Relaxed structures from a DFT study of these cases:
- atomic F on the stepped Ir(211) surface; 1.4 F atoms/nm²
- subsurface interstitial F under the stepped Ir(211) surface; 1.4 F atoms/nm²
- the transition state for diffusion of F into the stepped Ir(211) surface; 1.4 F atoms/nm²
- inward diffusion of F at the stepped Ir(211) surface; 1.4 F atoms/nm²
- outward diffusion of F at the stepped Ir(211) surface; 1.4 F atoms/nm²

They can include metastable forms, forms that only their symmetry keeps from distorting, and reference structures, such as a clean host or a free molecule. Many lattices were held, and may come from another functional. Learned potentials proposed many of the starting structures, and made any amorphous part.

A slab (1 F and 56 Ir atoms), relaxed in rev-vdW-DF2 with the first 16 atoms held:
57
Lattice="8.6346 0 0 -1.7269 8.4602 0 0 0 23.7" pbc="T T F"
Ir 4.317 1.762 5.5
Ir 6.044 3.878 5.5
Ir -0.864 5.993 5.5
Ir 0.864 8.108 5.5
Ir 6.908 1.41 6.288
Ir 0 3.525 6.288
Ir 1.727 5.64 6.288
Ir 3.454 7.755 6.288
Ir 0.864 1.058 7.076
Ir 2.59 3.173 7.076
Ir 4.317 5.288 7.076
Ir 6.044 7.403 7.076
Ir 3.454 0.705 7.865
Ir 5.181 2.82 7.865
Ir 6.908 4.935 7.865
Ir 0 7.05 7.865
Ir 6.065 0.336 8.614
Ir 7.793 2.456 8.626
Ir 0.884 4.566 8.627
Ir 2.606 6.678 8.626
Ir 1.736 2.107 9.432
Ir 3.464 4.222 9.432
Ir 5.192 6.335 9.433
Ir -1.715 8.451 9.433
Ir 4.324 1.757 10.203
Ir 6.052 3.87 10.204
Ir -0.854 5.985 10.203
Ir 0.872 8.101 10.204
Ir 6.908 1.398 10.967
Ir 0.006 3.518 10.989
Ir 1.735 5.636 10.989
Ir 3.465 7.758 10.967
Ir 0.859 1.054 11.79
Ir 2.597 3.168 11.788
Ir 4.32 5.293 11.79
Ir 6.045 7.402 11.79
Ir 3.45 0.707 12.539
Ir 5.178 2.823 12.539
Ir 6.903 4.94 12.541
Ir -0.005 7.054 12.541
Ir 6.068 0.333 13.323
Ir 0.888 4.563 13.321
Ir 7.813 2.463 13.359
Ir 2.603 6.657 13.359
Ir 1.747 2.096 14.19
Ir 3.477 4.215 14.19
Ir 5.201 6.33 14.203
Ir -1.707 8.445 14.203
Ir -0.873 6.001 14.85
Ir 4.314 1.765 14.854
Ir 6.05 3.872 14.856
Ir 0.871 8.104 14.855
Ir 6.835 1.439 15.575
Ir -0.07 3.525 15.604
Ir 1.714 5.71 15.604
Ir 3.411 7.82 15.575
F 1.054 4.427 17.187

A slab (1 F and 56 Ir atoms), relaxed in rev-vdW-DF2 with the first 16 atoms held:
57
Lattice="8.6346 0 0 -1.7269 8.4602 0 0 0 23.7" pbc="T T F"
Ir 4.317 1.762 5.5
Ir 6.044 3.878 5.5
Ir -0.864 5.993 5.5
Ir 0.864 8.108 5.5
Ir 6.908 1.41 6.288
Ir 0 3.525 6.288
Ir 1.727 5.64 6.288
Ir 3.454 7.755 6.288
Ir 0.864 1.058 7.076
Ir 2.59 3.173 7.076
Ir 4.317 5.288 7.076
Ir 6.044 7.403 7.076
Ir 3.454 0.705 7.865
Ir 5.181 2.82 7.865
Ir 6.908 4.935 7.865
Ir 0 7.05 7.865
Ir 6.066 0.339 8.625
Ir 7.789 2.45 8.625
Ir 0.882 4.565 8.621
Ir 2.611 6.683 8.621
Ir 1.738 2.106 9.433
Ir 3.465 4.221 9.432
Ir 5.192 6.337 9.433
Ir -1.717 8.452 9.434
Ir 4.325 1.755 10.204
Ir 6.053 3.872 10.204
Ir -0.855 5.988 10.204
Ir 0.87 8.1 10.204
Ir 6.915 1.404 10.981
Ir 0.009 3.523 10.973
Ir 1.732 5.636 10.988
Ir 3.457 7.747 10.973
Ir 0.865 1.062 11.792
Ir 2.596 3.171 11.791
Ir 4.32 5.283 11.791
Ir 6.041 7.4 11.792
Ir 3.452 0.709 12.54
Ir 5.176 2.824 12.542
Ir 6.904 4.937 12.539
Ir -0.009 7.058 12.544
Ir 0.881 4.553 13.321
Ir 2.624 6.687 13.321
Ir 6.08 0.349 13.354
Ir 7.782 2.433 13.354
Ir 1.755 2.099 14.202
Ir 3.47 4.217 14.205
Ir 5.202 6.321 14.202
Ir -1.712 8.449 14.186
Ir 4.322 1.753 14.858
Ir 6.055 3.875 14.858
Ir -0.865 6.002 14.855
Ir 0.855 8.107 14.855
Ir 6.867 1.444 15.631
Ir -0.022 3.608 15.564
Ir 1.669 5.688 15.568
Ir 3.369 7.761 15.564
F 7.177 1.192 17.525

A slab (1 F and 56 Ir atoms), relaxed in rev-vdW-DF2 with the first 16 atoms held:
57
Lattice="8.6346 0 0 -1.7269 8.4602 0 0 0 23.7" pbc="T T F"
Ir 4.317 1.762 5.5
Ir 6.044 3.878 5.5
Ir -0.864 5.993 5.5
Ir 0.864 8.108 5.5
Ir 6.908 1.41 6.288
Ir 0 3.525 6.288
Ir 1.727 5.64 6.288
Ir 3.454 7.755 6.288
Ir 0.864 1.058 7.076
Ir 2.59 3.173 7.076
Ir 4.317 5.288 7.076
Ir 6.044 7.403 7.076
Ir 3.454 0.705 7.865
Ir 5.181 2.82 7.865
Ir 6.908 4.935 7.865
Ir 0 7.05 7.865
Ir 6.065 0.338 8.613
Ir 7.79 2.45 8.612
Ir 0.88 4.571 8.628
Ir 2.605 6.683 8.628
Ir 1.735 2.105 9.428
Ir 3.461 4.224 9.431
Ir 5.192 6.339 9.428
Ir -1.723 8.456 9.433
Ir 4.324 1.754 10.198
Ir 6.054 3.872 10.198
Ir -0.857 5.988 10.21
Ir 0.869 8.102 10.21
Ir 6.916 1.403 10.991
Ir 0 3.517 10.972
Ir 1.736 5.633 10.998
Ir 3.461 7.757 10.972
Ir 2.558 3.135 11.742
Ir 4.348 5.327 11.741
Ir 0.871 1.05 11.795
Ir 6.053 7.397 11.796
Ir 5.232 2.778 12.516
Ir 3.452 0.738 12.565
Ir 6.874 4.931 12.566
Ir -0.002 7.051 12.551
Ir 6.067 0.34 13.332
Ir 7.788 2.448 13.332
Ir 0.84 4.564 13.312
Ir 2.603 6.725 13.313
F 3.531 4.174 13.604
Ir -1.703 8.443 14.215
Ir 1.723 2.087 14.26
Ir 5.21 6.358 14.262
Ir -0.84 5.99 14.878
Ir 0.871 8.085 14.878
Ir 4.304 1.665 14.956
Ir 6.139 3.91 14.958
Ir 1.737 5.632 15.538
Ir 6.875 1.437 15.585
Ir -0.005 3.552 15.581
Ir 3.427 7.756 15.582
Ir 3.68 4.047 15.659

A slab (1 F and 56 Ir atoms), relaxed in rev-vdW-DF2 with the first 16 atoms held:
57
Lattice="8.6346 0 0 -1.7269 8.4602 0 0 0 23.7" pbc="T T F"
Ir 4.317 1.762 5.5
Ir 6.044 3.878 5.5
Ir -0.864 5.993 5.5
Ir 0.864 8.108 5.5
Ir 6.908 1.41 6.288
Ir 0 3.525 6.288
Ir 1.727 5.64 6.288
Ir 3.454 7.755 6.288
Ir 0.864 1.058 7.076
Ir 2.59 3.173 7.076
Ir 4.317 5.288 7.076
Ir 6.044 7.403 7.076
Ir 3.454 0.705 7.865
Ir 5.181 2.82 7.865
Ir 6.908 4.935 7.865
Ir 0 7.05 7.865
Ir 6.058 0.336 8.616
Ir 7.791 2.453 8.627
Ir 0.883 4.563 8.628
Ir 2.608 6.683 8.616
Ir 1.741 2.104 9.44
Ir 3.465 4.229 9.424
Ir 5.189 6.35 9.421
Ir -1.713 8.452 9.423
Ir 4.318 1.757 10.207
Ir 6.05 3.873 10.209
Ir -0.857 5.987 10.205
Ir 0.87 8.104 10.206
Ir 6.911 1.396 10.965
Ir 0.014 3.509 10.986
Ir 1.733 5.639 10.978
Ir 3.454 7.746 10.983
Ir 0.875 1.055 11.821
Ir 2.596 3.166 11.814
Ir 4.311 5.289 11.782
Ir 6.06 7.39 11.766
Ir 5.164 2.825 12.539
Ir 6.911 4.934 12.545
Ir 3.42 0.736 12.566
Ir -0.002 7.075 12.576
Ir 6.068 0.315 13.293
Ir 7.819 2.42 13.315
Ir 0.882 4.56 13.289
Ir 2.58 6.708 13.34
Ir 3.46 4.211 14.177
Ir 5.201 6.314 14.186
Ir 6.891 8.414 14.167
Ir 4.334 1.776 14.873
Ir 6.072 3.877 14.859
Ir -0.856 5.961 14.872
Ir 0.841 8.115 14.899
Ir 6.841 1.447 15.528
Ir -0.006 3.484 15.498
Ir 1.738 5.594 15.586
Ir 3.401 7.804 15.559
Ir 2.331 2.984 16.035
F 2.058 0.985 16.668

A slab (1 F and 56 Ir atoms), relaxed in rev-vdW-DF2 with the first 16 atoms held:
57
Lattice="8.6346 0 0 -1.7269 8.4602 0 0 0 23.7" pbc="T T F"
Ir 4.317 1.762 5.5
Ir 6.044 3.878 5.5
Ir -0.864 5.993 5.5
Ir 0.864 8.108 5.5
Ir 6.908 1.41 6.288
Ir 0 3.525 6.288
Ir 1.727 5.64 6.288
Ir 3.454 7.755 6.288
Ir 0.864 1.058 7.076
Ir 2.59 3.173 7.076
Ir 4.317 5.288 7.076
Ir 6.044 7.403 7.076
Ir 3.454 0.705 7.865
Ir 5.181 2.82 7.865
Ir 6.908 4.935 7.865
Ir 0 7.05 7.865
Ir 6.092 0.36 8.584
Ir 7.811 2.435 8.64
Ir 0.866 4.534 8.585
Ir 2.596 6.693 8.647
Ir 1.749 2.097 9.445
Ir -1.705 8.442 9.445
Ir 3.464 4.239 9.454
Ir 5.174 6.334 9.454
Ir 4.304 1.805 10.207
Ir 6.09 3.84 10.182
Ir -0.908 5.998 10.207
Ir 0.889 8.086 10.236
Ir 1.523 5.517 10.852
Ir 3.534 7.98 10.852
Ir 6.959 1.424 11.019
Ir -0.004 3.471 11.019
Ir 0.894 1.032 11.826
Ir 2.606 3.183 11.823
Ir 4.561 5.088 11.808
Ir 6.036 7.386 11.823
F 2.991 6.371 12.007
Ir 3.471 0.664 12.623
Ir 5.202 2.747 12.61
Ir 6.983 4.928 12.609
Ir 0.043 7.041 12.622
Ir 7.82 2.428 13.348
Ir 6.054 0.295 13.389
Ir 0.921 4.584 13.389
Ir 2.568 6.714 13.981
Ir 1.742 2.115 14.236
Ir 3.494 4.215 14.234
Ir 5.203 6.309 14.235
Ir -1.724 8.445 14.235
Ir 4.324 1.775 14.929
Ir 6.061 3.863 14.905
Ir -0.875 5.983 14.929
Ir 0.784 8.171 15.055
Ir 6.891 1.481 15.644
Ir -0.074 3.527 15.644
Ir 1.485 5.597 15.889
Ir 3.448 8 15.888

A slab (1 F and 56 Ir atoms), relaxed in rev-vdW-DF2 with the first 16 atoms held:
57
Lattice="8.6346 0 0 -1.7269 8.4602 0 0 0 23.7" pbc="T T F"
Ir 4.317 1.762 5.5
Ir 6.044 3.878 5.5
Ir -0.864 5.993 5.5
Ir 0.864 8.108 5.5
Ir 6.908 1.41 6.288
Ir 0 3.525 6.288
Ir 1.727 5.64 6.288
Ir 3.454 7.755 6.288
Ir 0.864 1.058 7.076
Ir 2.59 3.173 7.076
Ir 4.317 5.288 7.076
Ir 6.044 7.403 7.076
Ir 3.454 0.705 7.865
Ir 5.181 2.82 7.865
Ir 6.908 4.935 7.865
Ir 0 7.05 7.865
Ir 6.044 0.341 8.656
Ir 7.78 2.445 8.651
Ir 0.887 4.579 8.651
Ir 2.602 6.701 8.656
Ir 5.251 6.288 9.193
Ir 1.719 2.121 9.44
Ir 3.462 4.254 9.483
Ir 6.886 8.448 9.483
Ir 4.296 1.824 10.2
Ir 0.799 8.116 10.2
Ir 6.029 3.894 10.264
Ir -0.882 6.005 10.264
Ir 6.92 1.372 11.042
Ir -0.009 3.532 11.027
Ir 1.766 5.635 11.042
Ir 3.213 7.952 11.012
F 4.79 6.664 11.137
Ir 0.899 1.105 11.814
Ir 2.551 3.129 11.814
Ir 4.245 4.975 12.161
Ir 6.336 7.536 12.161
Ir 5.232 2.712 12.617
Ir 6.912 4.932 12.636
Ir 0.116 7.022 12.617
Ir 3.405 0.745 12.67
Ir 6.085 0.297 13.389
Ir 7.812 2.433 13.394
Ir 0.905 4.549 13.394
Ir 2.653 6.669 13.388
Ir 1.733 2.111 14.267
Ir 5.228 6.307 14.316
Ir 0.052 0.015 14.537
Ir 3.45 4.177 14.538
Ir 4.33 1.744 14.965
Ir 6.053 3.846 14.956
Ir -0.83 5.99 14.956
Ir 0.884 8.099 14.965
Ir 6.868 1.449 15.661
Ir -0.053 3.568 15.659
Ir 1.681 5.671 15.661
Ir 3.419 7.784 15.651

A slab (1 F and 56 Ir atoms), relaxed in rev-vdW-DF2 with the first 16 atoms held:
57
Lattice="8.6346 0 0 -1.7269 8.4602 0 0 0 23.7" pbc="T T F"
Ir 4.317 1.762 5.5
Ir 6.044 3.878 5.5
Ir -0.864 5.993 5.5
Ir 0.864 8.108 5.5
Ir 6.908 1.41 6.288
Ir 0 3.525 6.288
Ir 1.727 5.64 6.288
Ir 3.454 7.755 6.288
Ir 0.864 1.058 7.076
Ir 2.59 3.173 7.076
Ir 4.317 5.288 7.076
Ir 6.044 7.403 7.076
Ir 3.454 0.705 7.865
Ir 5.181 2.82 7.865
Ir 6.908 4.935 7.865
Ir 0 7.05 7.865
Ir 6.068 0.333 8.613
Ir 7.797 2.461 8.616
Ir 0.884 4.565 8.613
Ir 2.612 6.676 8.628
Ir 1.737 2.112 9.433
Ir 3.464 4.223 9.431
Ir -1.714 8.452 9.426
Ir 5.206 6.326 9.455
Ir 4.318 1.757 10.205
Ir 6.035 3.833 10.176
Ir -0.822 6.005 10.175
Ir 0.877 8.112 10.193
Ir 6.913 1.407 10.962
Ir 0.024 3.503 10.966
Ir 1.717 5.634 10.992
Ir 3.47 7.755 10.954
Ir 0.869 1.06 11.78
Ir 2.592 3.172 11.794
Ir 4.304 5.291 11.787
Ir 6.039 7.429 11.784
F 6.952 5.043 12.212
Ir 3.45 0.704 12.536
Ir 5.174 2.827 12.541
Ir 0.012 7.082 12.567
Ir 6.061 0.347 13.303
Ir 7.803 2.472 13.303
Ir 0.886 4.567 13.332
Ir 2.607 6.68 13.322
Ir 1.734 2.11 14.193
Ir 3.469 4.244 14.16
Ir 5.233 6.319 14.207
Ir -1.716 8.453 14.159
Ir 6.041 3.893 14.771
Ir 4.328 1.766 14.866
Ir -0.95 6.04 14.869
Ir 0.901 8.145 14.868
Ir 6.858 1.468 15.546
Ir 3.431 7.812 15.538
Ir -0.071 3.462 15.6
Ir 1.771 5.729 15.621
Ir -0.108 5.359 17.133

A slab (1 F and 56 Ir atoms), relaxed in rev-vdW-DF2 with the first 16 atoms held:
57
Lattice="8.6346 0 0 -1.7269 8.4602 0 0 0 23.7" pbc="T T F"
Ir 4.317 1.762 5.5
Ir 6.044 3.878 5.5
Ir -0.864 5.993 5.5
Ir 0.864 8.108 5.5
Ir 6.908 1.41 6.288
Ir 0 3.525 6.288
Ir 1.727 5.64 6.288
Ir 3.454 7.755 6.288
Ir 0.864 1.058 7.076
Ir 2.59 3.173 7.076
Ir 4.317 5.288 7.076
Ir 6.044 7.403 7.076
Ir 3.454 0.705 7.865
Ir 5.181 2.82 7.865
Ir 6.908 4.935 7.865
Ir 0 7.05 7.865
Ir 6.062 0.338 8.615
Ir 7.794 2.452 8.628
Ir 0.882 4.566 8.627
Ir 2.609 6.688 8.615
Ir 1.741 2.104 9.44
Ir 3.464 4.219 9.423
Ir 5.178 6.336 9.421
Ir -1.724 8.45 9.424
Ir 4.321 1.756 10.205
Ir 6.05 3.871 10.204
Ir -0.858 5.987 10.209
Ir 0.868 8.108 10.207
Ir 6.91 1.405 10.978
Ir 0.018 3.515 10.987
Ir 1.742 5.64 10.966
Ir 3.462 7.757 10.983
Ir 0.871 1.054 11.815
Ir 2.596 3.163 11.822
Ir 4.332 5.275 11.765
Ir 6.041 7.409 11.781
Ir 6.908 4.93 12.545
Ir -0.009 7.065 12.539
Ir 3.416 0.732 12.566
Ir 5.155 2.816 12.575
Ir 6.033 0.361 13.34
Ir 7.797 2.456 13.286
Ir 0.92 4.547 13.317
Ir 2.631 6.683 13.293
Ir 3.496 4.257 14.167
Ir 5.215 6.33 14.187
Ir -1.708 8.456 14.177
Ir 4.306 1.782 14.897
Ir 6.075 3.876 14.871
Ir -0.859 5.967 14.859
Ir 0.852 8.094 14.873
Ir 0.035 3.542 15.498
Ir 1.678 5.702 15.527
Ir 6.958 1.41 15.585
Ir 3.396 7.8 15.559
Ir 0.999 1.352 16.032
F 2.888 2.013 16.681

A slab (1 F and 56 Ir atoms), relaxed in rev-vdW-DF2 with the first 16 atoms held:
57
Lattice="8.6346 0 0 -1.7269 8.4602 0 0 0 23.7" pbc="T T F"
Ir 4.317 1.762 5.5
Ir 6.044 3.878 5.5
Ir -0.864 5.993 5.5
Ir 0.864 8.108 5.5
Ir 6.908 1.41 6.288
Ir 0 3.525 6.288
Ir 1.727 5.64 6.288
Ir 3.454 7.755 6.288
Ir 0.864 1.058 7.076
Ir 2.59 3.173 7.076
Ir 4.317 5.288 7.076
Ir 6.044 7.403 7.076
Ir 3.454 0.705 7.865
Ir 5.181 2.82 7.865
Ir 6.908 4.935 7.865
Ir 0 7.05 7.865
Ir 6.064 0.336 8.625
Ir 7.789 2.449 8.625
Ir 0.882 4.567 8.623
Ir 2.612 6.683 8.624
Ir 1.739 2.105 9.431
Ir 3.466 4.22 9.43
Ir 5.192 6.337 9.432
Ir -1.717 8.451 9.433
Ir 4.326 1.755 10.208
Ir 6.056 3.873 10.199
Ir -0.854 5.984 10.209
Ir 0.87 8.098 10.198
Ir 6.912 1.404 10.986
Ir 0.008 3.516 10.98
Ir 1.737 5.634 10.979
Ir 3.462 7.752 10.985
Ir 0.87 1.054 11.787
Ir 2.596 3.169 11.789
Ir 4.323 5.282 11.786
Ir 6.05 7.398 11.79
Ir 6.897 4.937 12.537
Ir -0.004 7.06 12.536
Ir 3.454 0.721 12.57
Ir 5.164 2.816 12.571
Ir 6.054 0.344 13.339
Ir 7.793 2.447 13.323
Ir 0.887 4.564 13.321
Ir 2.615 6.68 13.322
Ir 1.726 2.105 14.175
Ir 3.464 4.233 14.174
Ir 5.201 6.333 14.194
Ir -1.71 8.444 14.196
Ir 4.313 1.766 14.915
Ir 6.067 3.883 14.858
Ir -0.859 5.989 14.856
Ir 0.862 8.084 14.857
Ir 6.89 1.448 15.575
Ir -0.046 3.57 15.574
Ir 1.675 5.676 15.574
Ir 3.413 7.765 15.575
F 3.927 2.082 16.837

A slab (1 F and 56 Ir atoms), relaxed in rev-vdW-DF2 with the first 16 atoms held:
57
Lattice="8.6346 0 0 -1.7269 8.4602 0 0 0 23.7" pbc="T T F"
Ir 4.317 1.762 5.5
Ir 6.044 3.878 5.5
Ir -0.864 5.993 5.5
Ir 0.864 8.108 5.5
Ir 6.908 1.41 6.288
Ir 0 3.525 6.288
Ir 1.727 5.64 6.288
Ir 3.454 7.755 6.288
Ir 0.864 1.058 7.076
Ir 2.59 3.173 7.076
Ir 4.317 5.288 7.076
Ir 6.044 7.403 7.076
Ir 3.454 0.705 7.865
Ir 5.181 2.82 7.865
Ir 6.908 4.935 7.865
Ir 0 7.05 7.865
Ir 6.037 0.304 8.572
Ir 7.818 2.484 8.572
Ir 0.881 4.577 8.639
Ir 2.599 6.682 8.639
Ir 1.733 2.111 9.45
Ir 3.457 4.228 9.433
Ir 5.186 6.34 9.449
Ir -1.669 8.412 9.407
Ir 4.325 1.78 10.229
Ir 6.029 3.867 10.229
Ir -0.867 5.977 10.226
Ir 0.878 8.114 10.227
Ir 6.979 1.351 10.687
Ir -0.023 3.517 11.02
Ir 1.716 5.649 11.003
Ir 3.457 7.78 11.02
Ir 0.847 1.067 11.825
Ir 2.519 3.186 11.788
Ir 4.291 5.355 11.787
Ir 6.031 7.417 11.825
Ir 3.469 0.727 12.601
F 6.521 1.727 12.612
Ir 4.913 3.038 12.623
Ir 6.889 4.916 12.6
Ir -0.019 7.065 12.577
Ir 0.905 4.618 13.358
Ir 2.565 6.65 13.357
Ir 6.017 0.043 13.654
Ir 8.07 2.558 13.654
Ir -1.691 8.433 14.241
Ir 1.839 2.088 14.299
Ir 3.398 4.276 14.317
Ir 5.23 6.241 14.3
Ir 4.393 1.727 14.922
Ir 6.092 3.81 14.92
Ir -0.862 5.995 14.917
Ir 0.864 8.105 14.916
Ir 6.901 1.418 15.679
Ir 1.648 5.705 15.704
Ir 0.025 3.674 15.785
Ir 3.317 7.699 15.784

A slab (1 F and 56 Ir atoms), relaxed in rev-vdW-DF2 with the first 16 atoms held:
57
Lattice="8.6346 0 0 -1.7269 8.4602 0 0 0 23.7" pbc="T T F"
Ir 4.317 1.762 5.5
Ir 6.044 3.878 5.5
Ir -0.864 5.993 5.5
Ir 0.864 8.108 5.5
Ir 6.908 1.41 6.288
Ir 0 3.525 6.288
Ir 1.727 5.64 6.288
Ir 3.454 7.755 6.288
Ir 0.864 1.058 7.076
Ir 2.59 3.173 7.076
Ir 4.317 5.288 7.076
Ir 6.044 7.403 7.076
Ir 3.454 0.705 7.865
Ir 5.181 2.82 7.865
Ir 6.908 4.935 7.865
Ir 0 7.05 7.865
Ir 6.066 0.341 8.64
Ir 7.791 2.453 8.629
Ir 0.882 4.562 8.642
Ir 2.607 6.684 8.624
Ir 1.734 2.101 9.431
Ir 3.469 4.226 9.437
Ir 5.197 6.338 9.418
Ir -1.722 8.447 9.413
Ir 4.32 1.76 10.204
Ir 6.06 3.863 10.227
Ir -0.864 5.992 10.203
Ir 0.846 8.118 10.216
Ir 6.869 1.359 10.948
Ir 0.037 3.571 10.947
Ir 1.744 5.648 10.978
Ir 3.455 7.732 10.971
Ir 0.911 1.015 11.794
Ir 2.575 3.162 11.79
Ir 4.326 5.281 11.802
Ir 6.061 7.412 11.783
Ir 3.459 0.702 12.547
Ir 0.003 7.04 12.543
Ir 5.162 2.825 12.564
Ir 6.909 4.938 12.565
F 7.917 2.342 12.807
Ir 6.031 0.313 13.322
Ir 0.885 4.591 13.322
Ir 2.615 6.682 13.324
Ir 1.752 2.062 14.167
Ir 3.509 4.248 14.189
Ir 5.213 6.337 14.192
Ir -1.708 8.43 14.231
Ir 6.115 3.84 14.833
Ir 4.329 1.785 14.924
Ir -0.861 5.97 14.861
Ir 0.876 8.069 14.875
Ir 6.921 1.463 15.442
Ir -0.018 3.489 15.501
Ir 1.743 5.655 15.618
Ir 3.407 7.811 15.58
Ir 2.443 3.263 16.299
